Computed values

Q: What does DFT-PBEsol give for a single copper adatom on the (111) surface of iridium with quarter-monolayer sulfur coverage (remark: not checked against measurements; the added element's arrangement is assumed)?
A: The hopping diffusion barrier in the easiest direction is 0.287 eV.

Task: estimate the DFT-PBEsol result for the band of the symmetric N-H stretch of weakly hydrogen-bonded NH2 bonded to Si (one mode per cell) at the reacting site after the step N-H* + SiH3(NiPr2) → N-SiH3* + HNiPr2 on β-Si3N4(0001) with 6.0 NH2 and 6.0 NH per nm² (1.5 nm² cell) (remark: not checked against measurements; the product may have lower forms; rough, from few k-points).
Answer: infrared intensity (per cell, summed over both in-plane directions) 250 km/mol

Task: estimate the DFT (r2SCAN) result for interstitial B at the Al3Sc(111)/Ru(0001) coincidence interface (one solute atom per 0.87 nm², matched at 3:13 surface cells, rotated by 16.1°, Ru strained by 2.7% and 2.7%) (remark: not checked against measurements; an idealized interface, with no sites tried inside the Ru; the conductor would break within itself first).
Answer: free-surface segregation energy from an interstitial site in bulk Al3Sc (negative if bound) (solute on the Al3Sc fracture surface) -1.04 eV

Task: estimate the rev-vdW-DF2 result for gaseous La(C13H23)3 (C13H23 has SMILES C=C(C=C([CH2-])C(C)(C)C)C(C)(C)C) (from the crystal with space group P-1, 2 formula units per primitive cell).
Answer: dipole moment 0.04 D and mean La-C bond length 2.887 Å

Q: What does ωB97X-D3(BJ) give for the RuCl2(CO)3···Si2H6 precursor complex on the gas-phase silylation pathway to Ru(SiH3)Cl(CO)3 + SiH3Cl (singlet)?
A: The entropy at 298 K and 1 bar relative to the separated reactants is -169.1 J/(mol K), the Ru-H distance (additional bond between the two reactants) is 1.74 Å, the Ru-H Mayer bond order (additional bond between the two reactants) is 0.37 and the total Hirshfeld charge on the first reactant's atoms is 0.00 e.

Task: estimate the RPBE//r2SCAN+rVV10 result for the reaction SiH2(g) → SiH2* (addition to dangling bonds; the Si atom bridges the two sites) at two neighbouring rebonded atoms at a step's foot (bare Si and bare Si) on otherwise H-covered Si(001)-2×1 with rebonded SB steps (4.73 nm² cell) (remark: not checked against measurements; a structure isn't fully relaxed).
Answer: reaction energy (from the separated reactants to the product) -3.57 eV

Task: estimate the LC-ωPBE-D3(BJ)/SMD//B3LYP-D4 result for water attack facilitated by HF(aq) on the SiN_x model cluster Si(NHSiH3)2(OH)-NHSiH3 with rupture of the Si–N bond (3 further explicit waters, etchant at 1 mol/L, associative path) (remark: this method missed its lab check; ωB97M-V's Si-N barriers are far below those from measured etch rates).
Answer: Gibbs energy barrier at 25 °C (largest rise from the reactants or any minimum reached first) 65.2 kJ/mol and log10 of the Eyring rate per bond in s⁻¹ (25 °C, 1 mol/L of etchant) 1.4

Q: What does HSE06 + Boltzmann transport with a constant mean free path give for hexagonal zirconium ruthenium phosphide (r2SCAN structure) (remark: the same calculation in r2SCAN missed its lab check; a component's sign depends on the scattering that is assumed; so anisotropic that a polycrystal's value can lie far from the mean)?
A: The ordinary weak-field Hall coefficient at 295 K (negative if electron-like) (field along a) is 1.61 ×10⁻¹⁰ m³/C, the ordinary weak-field Hall coefficient at 295 K (negative if electron-like) (field along c) is 11.7 ×10⁻¹⁰ m³/C and the ordinary weak-field Hall coefficient at 295 K (negative if electron-like) (averaged over directions) is 4.98 ×10⁻¹⁰ m³/C.

Task: estimate the PBEsol on HSE06 geometries result for the nitrogen-silicon pair (N_O–Si_In) in c-indium oxide (charge +1, spin 1/2, on the In site with 6 O at a mean 2.19 Å, about C1 symmetry, nucleus: O with 1 Si at 1.68 Å and 2 In at 2.47 to 2.48 Å, 2.74 Å from the atom with the most spin) (remark: this charge is never the stable one).
Answer: isotropic ¹⁷O hyperfine coupling a -6.49 MHz, axial ¹⁷O hyperfine coupling b (A∥ = a + 2b) -9.01 MHz, quadrupole coupling eQVzz/h of ¹⁷O -4.17 MHz and net spin on the atom (in its Voronoi cell) 0.054 electrons

Q: What does a collision-limit estimate on r2SCAN-D4//PBE0-D3(BJ) give for the gas-phase reaction TiCl(OH)3 → Ti(OH)3 + Cl (remark: not checked against measurements)?
A: The log10 of an upper bound on the high-pressure rate constant in s⁻¹ (200 °C) is -31.3, the log10 of an upper bound on the high-pressure rate constant in s⁻¹ (300 °C) is -22.9 and the log10 of an upper bound on the high-pressure rate constant in s⁻¹ (400 °C) is -17.0.

Q: What does LC-ωPBE-D3(BJ)/SMD//B3LYP-D4 with no outer waters give for the aqueous conversion of [Pb(C3H2O4)(H2O)3] (distorted seesaw, singlet, ligand bound by 1 carboxyl O) to [Pb(C3H2O4)(H2O)] (trigonal pyramidal, singlet, ligand bound by 2 carboxyl O) (balanced by liquid water; ligand, in any protonation state: malonate) (remark: not checked against measurements)?
A: The standard Gibbs energy change at 25 °C is -21.4 kJ/mol.

Q: What does scalar-relativistic r2SCAN give for a free pair of neutral potassium and silver atoms (lowest electronic state found, relative to the separate atoms) (remark: not checked against measurements)?
A: The interaction energy (0.6 Å apart) is 925.8 eV, the interaction energy (0.7 Å apart) is 543.1 eV, the interaction energy (0.8 Å apart) is 320.2 eV, the interaction energy (0.9 Å apart) is 196.0 eV, the interaction energy (1 Å apart) is 124.6 eV and the interaction energy (1.1 Å apart) is 81.48 eV.

Q: What does r2SCAN+rVV10 give for the reaction Si2H6(g) → Si2H5* + H* (dissociative adsorption) at the two atoms of one dimer (bare Si and bare Si) on clean Si(001)-(2×1) surface with one Sb substituted just below the reaction site (2.36 nm² cell) (remark: this method missed its lab check on barriers; its electronic state is in doubt)?
A: The activation barrier (from the adsorbed state) is 0.32 eV, the transition-state energy (relative to the separated reactants) is -0.28 eV, the reverse barrier is 2.09 eV and the overall barrier (largest rise from any state to a later one) is 0.32 eV.

Task: estimate the hybrid DFT (HSE06) result for interstitial hydrogen in a stack of amorphous Al2O3 sandwiched between Mo(110) electrodes (1.3 Å from the electrode's outer plane at interface 1, 8.9×10¹³ per cm²) (remark: one site in one model).
Answer: number of Bader electrons that the electrode gains from the defect -0.32 and Bader charge of the H atom -0.49 e

Task: estimate the ωB97X-D3(BJ) result for the gas-phase reaction MoO2Br2 + SiH3OH → MoO2(OSiH3)Br + HBr (second reactant: a molecular model of a lone silanol, in its smallest model; surface modeled: silica).
Answer: Mo-O distance (new bond in the first product) 1.85 Å, Mo-O Mayer bond order (new bond in the first product) 0.86, Hirshfeld charge on the Mo in the first product 0.94 e, H-Br distance (new bond in the second product) 1.42 Å and H-Br Mayer bond order (new bond in the second product) 0.99

Q: What does HSE06 on r2SCAN geometries give for a Zn atom (bonded to 4 O; 2.47 Å from the defect) at interstitial H (charge -1; as a hydroxyl; nearest metals Zn at 2.3 Å, Zn at 2.4 Å, Zn at 2.5 Å, In at 2.8 Å and Zn at 3.0 Å) in amorphous InZnO_x (In/Zn = 1/2) (remark: such values missed their lab check; a learned potential made the glass; metals trap two of the electrons, and in HSE06 such forms are almost never as stable as charge +1)?
A: The quadrupole coupling C_Q of ⁶⁷Zn is 38.9 MHz.